[HSEsol+SOC] W8NbMo (P-1): volume per atom = 16 Å³/atom
[AM05] SrBi₂ZrO₆ (R3), at a pressure of 2 GPa: volume per atom = 15 Å³/atom
[HISS] ZnSnSe (P3m1): volume per atom = 23 Å³/atom
[PBEsol] TcAgF₆ (R3̄) (remark: doubtful): volume per atom = 15 Å³/atom